DFT results

TPSS run on In2 O3 (Pbcn, No. 60) finished: effective mass of electrons = 0.14 m_e [measured: In2 O3 (Ia-3): electron mass 0.3 m_e (density-of-states)]
r2SCAN meta-GGA run on Al5 As3 P1 Sb1 (Imm2, No. 44) (remark: doubtful) finished: effective mass of electrons = 0.36 m_e
HSE06 hybrid DFT run on Cd1 Mg4 S6 Zn1 (P2/m, No. 10), pressure: 4 GPa finished: effective mass of electrons = 0.31 m_e
AK13 run on O12 Sc6 W1 (R-3, No. 148), pressure: 1.5 GPa (remark: doubtful) finished: effective mass of electrons = 5.95 m_e
r2SCAN meta-GGA run on Sn1 Sr2 (Pnma, No. 62) finished: effective mass of electrons = 0.22 m_e
rev-vdW-DF2 run on Al1 Ga1 In1 S3 (Cm, No. 8) finished: effective mass of electrons = 0.38 m_e
HSE06 hybrid DFT run on NaTl2TaSe4 (I-42m) finished: effective mass of electrons = 0.80 m_e
HSE06 hybrid DFT run on yavapaiite-type SrGeP2O8 (C2/m, No. 12) finished: effective mass of electrons = 0.60 m_e
r2SCAN meta-GGA run on F6 In1 Li2 Rb1 (R-3, No. 148) finished: effective mass of electrons = 0.69 m_e
rVV10 run on C6H2Cl2O4 (P2_1/c, No. 14), biaxially strained by -2% in the (001) plane finished: effective mass of electrons = 2.69 m_e
r2SCAN meta-GGA run on La1 Na1 O6 Zr2 (R3, No. 146), -0.75% [1-100] uniaxial strain finished: effective mass of electrons = 1.57 m_e
HSE06+D3(BJ) run on C12H12N2Te2 (P-1), -1.2% uniaxial strain along [001] finished: effective mass of electrons = 1.27 m_e
HSE06+D3 run on C7H4Cl2O (P2_1, No. 4), biaxially strained by +1.5% in the (001) plane finished: effective mass of electrons = 3.64 m_e
HSE06+D3(BJ) run on C22H12S2 (P1, No. 1) finished: effective mass of electrons = 1.69 m_e
r2SCAN+D3(BJ) run on C2H6N4O2 (P2_1/c, No. 14) (remark: doubtful) finished: effective mass of electrons = 1.77 m_e
SCAN+rVV10 run on B1 Ga1 N2 (P-4m2, No. 115), -1% [110] uniaxial strain (remark: doubtful: the result may have an error that comes from the set-up or the analysis) finished: effective mass of electrons = 0.46 m_e
TASK run on In1 S1 (Pnnm, No. 58), +1% [001] uniaxial strain finished: effective mass of electrons = 0.58 m_e [measured: unstrained In1 S1 (orthorhombic, Pnnm): electron mass 0.4 m_e]
rVV10 run on IFCl2 (P-1) finished: effective mass of electrons = 0.69 m_e
r2SCAN meta-GGA run on Pb2ZnGe2O7 (P-421m), on the lattice of Ca2ZnGe2O7 finished: effective mass of electrons = 0.39 m_e
BLYP run on Ge1 Mg6 O8 (Fm-3m, No. 225), biaxially strained by -0.8% in the (001) plane finished: effective mass of electrons = 0.38 m_e
DFT (PBEsol) run on Ba1 O2 Zn1 (P3_121, No. 152), +1% [0001] uniaxial strain finished: effective mass of electrons = 0.37 m_e
r2SCAN+D4 run on C6H6S6 (P21/c) finished: effective mass of electrons = 1.52 m_e
DFT (PBEsol) run on ordered Al0.5Ga0.5N (P3m1, No. 156) finished: effective mass of electrons = 0.23 m_e
r2SCAN meta-GGA run on Bi1 O4 Ta1 (P2/c, No. 13), in the InTaO4 lattice finished: effective mass of electrons = 0.89 m_e